Simulation summary

When the reaction CoH(PF3)2* → CoH(PF3)* + PF3* on Co(0001) is calculated with RPBE//rev-vdW-DF2 (remark: an earlier saddle may be higher; the saddle is mainly another motion than the bond's breaking), the intrinsic activation energy of the surface step, from the adsorbed reactant is 0.59 eV.
We ran optB88-vdW//rev-vdW-DF2 on the elementary step CH3CH2CH2CH3* + * → CH3CH2CH2CH2* + H* on Ru(0001) (remark: the same calculation in rev-vdW-DF2 missed its lab check) and found that its intrinsic activation energy of the surface step, from the adsorbed reactant is 0.76 eV and its TS energy vs. gas-phase reactant is 0.15 eV.
When the surface reaction Ta(NH2)I2* → TaI2* + NH2* on the N termination of ε-phase TaN(10-11) is calculated with r2SCAN+rVV10//rev-vdW-DF2 (remark: the same calculation in rev-vdW-DF2 missed its lab check), the intrinsic activation energy of the surface step, from the adsorbed reactant is 0.70 eV.
When the reaction C6H6* → CHCHCHCHCHCH* on Ni(111) is calculated with RPBE//rev-vdW-DF2, the intrinsic activation energy of the surface step, from the adsorbed reactant is 1.22 eV and the TS energy vs. gas-phase reactant is 1.22 eV.
When the reaction Al(C2H5)(EtCp)* → Al(C2H5)* + (EtCp)* on Al/Ni-terminated NiAl(110) is calculated with r2SCAN+rVV10//rev-vdW-DF2 (remark: the same calculation in rev-vdW-DF2 missed its lab check), the intrinsic activation energy of the surface step, from the adsorbed reactant is 0.25 eV.
When CH3CH2CH2CH3(a) → CH3CH2CH2CH2(a) + H(a) on the Al-terminated (100) face of RuAl is calculated with r2SCAN+rVV10//rev-vdW-DF2 (remark: the same calculation in rev-vdW-DF2 missed its lab check), the intrinsic activation energy of the surface step, from the adsorbed reactant is 1.50 eV and the TS energy vs. gas-phase reactant is 1.11 eV.
We ran r2SCAN+rVV10//rev-vdW-DF2 on the reaction Ti(N(CH3)2)2Cl* → Ti(N(CH3)2)2* + Cl* on Si-terminated C54-TiSi2(111) (remark: the same calculation in rev-vdW-DF2 missed its lab check) and found that its intrinsic activation energy of the surface step, from the adsorbed reactant is 0.70 eV.
We ran r2SCAN+rVV10//rev-vdW-DF2 on Al(CH3O)Cl2(a) → AlCl2(a) + CH3O(a) at the Al-terminated Al3Ta(110) surface (remark: the same calculation in rev-vdW-DF2 missed its lab check) and found that its intrinsic activation energy of the surface step, from the adsorbed reactant is 1.04 eV and its TS energy vs. gas-phase reactant is -1.98 eV.
When the reaction Hf(N(CH3)2)N* → Hf(N(CH3)2)* + N* on Hf/N-terminated HfN(100) is calculated with optB88-vdW//rev-vdW-DF2 (remark: the same calculation in rev-vdW-DF2 missed its lab check; the program warned about an electronic state; the saddle has no imaginary mode on a rigid slab; the top lies below the separated reactants or products), the intrinsic activation energy of the surface step, from the adsorbed reactant is 2.60 eV.
When the breakdown of the cyclopentadienyl complex Al(N(CH3)2)2(Cp) into Al(N(CH3)2)(Cp) and N(CH3)2 (all adsorbed) on the aluminum/iridium-terminated (110) face of IrAl is calculated with rev-vdW-DF2 (remark: this method missed its lab check), the intrinsic activation energy of the surface step, from the adsorbed reactant is 1.11 eV and the TS energy vs. gas-phase reactant is -2.52 eV.
When the reaction SiH3N(CH3)2* → N(CH3)2* + SiH3* on Si-terminated PtSi(011) (axes b < a < c) is calculated with rev-vdW-DF2 (remark: this method missed its lab check), the intrinsic activation energy of the surface step, from the adsorbed reactant is 0.46 eV and the TS energy vs. gas-phase reactant is -0.93 eV.
We ran RPBE//rev-vdW-DF2 on *CH2 → *CH + *H on t-MoSi2(112) (tetragonal phase, Si-terminated) and found that its intrinsic activation energy of the surface step, from the adsorbed reactant is 0.82 eV.